First-principles data

When Al<sub>8</sub>NbPt<sub>6</sub> (P-31m) (long dopant–dopant distance) is calculated with r²SCAN+SOC, the mean density of states in a window of roughly ±0.4 eV centred on E<sub>F</sub> is 0.291 states/eV per atom.
We ran HSE06 on AlCo<sub>2</sub>Si<sub>2</sub> (P-3m1) and found that its mean density of states in a window of roughly ±0.4 eV centred on E<sub>F</sub> is 0.229 states/eV per atom.